Q: What does GGA-PBE give for PdPtZn<sub>2</sub> in No. 123?
A: The V/N is 14.5 Å³ per atom.

Task: estimate the PBE+U result for Sr<sub>6</sub>Cr<sub>5</sub>O<sub>15</sub> in No. 5.
Answer: highest spin moment of any atom 2.770 Bohr magnetons

Q: What does SCAN give for ordered In<sub>0.25</sub>Ga<sub>0.75</sub>S in No. 156 (lattice parameters set to InGa<sub>3</sub>Se<sub>4</sub> values)?
A: The calculated energy band gap is 1.06 eV.

Task: estimate the HSE06 hybrid DFT result for CaPbTi<sub>2</sub>O<sub>6</sub> in No. 123.
Answer: calculated energy band gap 2.69 eV

Task: estimate the WC result for ordered InP<sub>0.5</sub>As<sub>0.5</sub> in No. 115 (remark: doubtful: the gap is so narrow that the bands may be crossed or inverted).
Answer: calculated energy band gap 0.04 eV

Task: estimate the PBE+D3 result for Janus SnSSe in No. 156 ((0001) biaxial strain, ε<sub>∥</sub> = +1.6%, ε<sub>⊥</sub> = 0).
Answer: strain energy 5.259 meV/atom and average of the two in-plane principal stresses (tension taken as positive) 2.041 GPa

Task: estimate the GGA-PBE result for ordered Mg<sub>0.4</sub>Zn<sub>0.6</sub>O in No. 119 (pressurized to 12 GPa).
Answer: a 3.210 Å, c lattice constant 21.98 Å, volumetric mass density 4.760 g cm⁻³, mean nearest-neighbor separation 1.940 Å, shortest center-to-vertex distance in the Mg coordination polyhedron 1.929 Å and distance from magnesium to the furthest atom in its first coordination sphere 1.929 Å

Q: What does TPSS give for Zr2Si3C3Sn2 in R3m (on the lattice of Pb2Si3C3Sn2)?
A: The calculated energy band gap is 0.00 eV.